B1 In2 N1 Ti4 (P-3m1) by r²SCAN -> titanium 3d occupation number per atom 2.7, band center ε_3d − E_F of occupied Ti states -1.95 eV, indium 5s occupation number per atom 1.2, band center ε_5s − E_F of occupied In states -5.45 eV, indium 5p occupation number per atom 2.3, band center ε_5p − E_F of occupied In states -2.79 eV
Rb1 Te1 Tl1 (Pnma) by r2SCAN+rVV10 -> rubidium 4p occupation number per atom 6.0, occupied Rb 4p band centre relative to the VBM -12.06 eV, thallium 6s occupation number per atom 1.9, occupied Tl 6s band centre relative to the VBM -5.43 eV, thallium 6p occupation number per atom 1.3, tellurium 5s occupation number per atom 1.8
Co1 H4 Mg2 (Cmcm) by r²SCAN -> cobalt 3d occupation number per atom 8.2, occupied Co 3d band centre relative to the VBM -2.29 eV, hydrogen 1s occupation number per atom 1.5, occupied H 1s band centre relative to the VBM -5.84 eV
Y12Cu5Bi (Immm) by r²SCAN -> bismuth 6p occupation number per atom 3.9, band center ε_6p − E_F of occupied Bi states -3.10 eV
Co2 P12 Re5 (Pnnm) by r²SCAN -> rhenium 5d occupation number per atom 6.1, band center ε_5d − E_F of occupied Re states -3.33 eV, cobalt 3d occupation number per atom 8.0, band center ε_3d − E_F of occupied Co states -2.34 eV, phosphorus 3p occupation number per atom 3.4, band center ε_3p − E_F of occupied P states -4.49 eV
Cl8 Co2 Tl3 (C2/m) by r2SCAN+U+rVV10 -> thallium 6s occupation number per atom 1.9, band center ε_6s − E_F of occupied Tl states -3.07 eV, thallium 6p occupation number per atom 0.7, cobalt 3d occupation number per atom 7.2, band center ε_3d − E_F of occupied Co states -3.45 eV, chlorine 3p occupation number per atom 5.5
Fe1 O6 Te1 Yb1 (P-31c) by r2SCAN+U -> ytterbium 5d occupation number per atom 1.1, occupied Yb 5d band centre relative to the VBM -3.46 eV, ytterbium 4f occupation number per atom 13.1, occupied Yb 4f band centre relative to the VBM -1.61 eV, iron 3d occupation number per atom 5.6, occupied Fe 3d band centre relative to the VBM -5.74 eV
O6 Rh1 Sb2 (P4₂/mnm) by r²SCAN -> rhodium 4d occupation number per atom 7.3, band center ε_4d − E_F of occupied Rh states -3.38 eV, antimony 5s occupation number per atom 1.0, band center ε_5s − E_F of occupied Sb states -9.77 eV, antimony 5p occupation number per atom 1.1, band center ε_5p − E_F of occupied Sb states -7.70 eV